PET-OMat-S (machine-learned potential) gives Lu2O2Te (P-3m1) (-1% biaxial strain in the (10-10) plane) a cell volume per atom of 17.6 Å^3/atom.
PET-OMAD-S (machine-learned potential) gives orthorhombic TiSiO4 (No. 65) (at 15 GPa) a cell volume per atom of 8.6 Å^3/atom.
HISS gives hexagonal ordered Zr0.5Ti0.5B2 (No. 191) (1/1 SL) a cell volume per atom of 9.2 Å^3/atom.
PET-OMat-S (machine-learned potential) predicts that WCo3Al2 (P4/mmm) (+1.5% biaxial strain in the (001) plane) has a cell volume per atom of 12.3 Å^3/atom.
DFT (r2SCAN) predicts that orthorhombic Mn2OsSi (No. 47) (+1.2% equibiaxial strain in (100)) (remark: doubtful) has a cell volume per atom of 12.5 Å^3/atom.
DFT (r2SCAN) predicts that tetragonal CrRh (No. 123) has a cell volume per atom of 12.6 Å^3/atom.
DFT (r2SCAN) predicts that La2ZnCu3 (Pmm2) has a cell volume per atom of 21.2 Å^3/atom.
DFT (LDA) gives trigonal Al2BP2As (No. 156) a cell volume per atom of 17.9 Å^3/atom.